Calculated properties

1. ZnₓMg₁₋ₓAl₂O₄ (x = 0.25) in Fd3̄m, random solid solution: HSE06 computed band gap with spin-orbit coupling 6.76 eV, computed least direct gap 6.80 eV, computed gap bowing 0.65 eV
2. GaₓIn₁₋ₓTaO₄ (x = 0.35) in P2/c, random solid solution: HSE06 computed band gap with spin-orbit coupling 5.26 eV, computed least direct gap 5.57 eV, computed gap bowing 0.10 eV